{"formula": "gaseous CoOI⁺", "case": "quartet, rearranged, cation of: iodooxocobalt", "xc": "ωB97X-D3(BJ)", "distance between Co and O [angstrom]": 1.768, "distance between Co and I [angstrom]": 2.602, "angle between the Co–I and Co–O bonds [deg]": 49}